compound, case, theory, remark, migration energy of the P–vacancy pair on Ru sites along [2-1-10] [eV], migration energy of the P–vacancy pair on Ru sites along [01-10] [eV], phosphorus interstitial or interstitialcy migration barrier in the [2-1-10] direction [eV], phosphorus interstitial or interstitialcy migration barrier in the [01-10] direction [eV]
P diffusion along the Ru(0001)/Ti-terminated TiN(111) coincidence interface, "near-coincidence 16:13 cell, rotated through 13.9°, TiN layer under 0.3% and 0.3% in-plane strain", DFT (PBEsol), the same calculation in r2SCAN missed its lab check; an idealized interface, 2.37, 2.37, 1.53, 1.53